* Ir(111)-(2×2)-O (θ = 1/4, fcc sites), surface Ir atom (bonded to 9 Ir, and to O of the adsorbate; 1.2 Å below the adsorbate-free surface's top heavy atom; Ir-Ir 2.66 to 2.75 Å, Ir-adsorbate O 2.05 Å) beside reacted acetic acid (split into C2H3O (on Ir and O) and OH (on Ir)), at a coverage of 0.98/nm²: r²SCAN ΔSCF on r²SCAN+rVV10 geometries (remark: other products may be lower) core-level Ir 4f7/2 binding energy (from the Fermi level, calibrated to one measured line) 60.63 eV, core-level Ir 4f7/2 binding-energy shift (relative to the substrate's own line) -0.18 eV, initial-state part of the Ir 4f7/2 shift (relative to the substrate's own line) -0.24 eV, final-state (screening) part of the Ir 4f7/2 shift (relative to the substrate's own line) 0.06 eV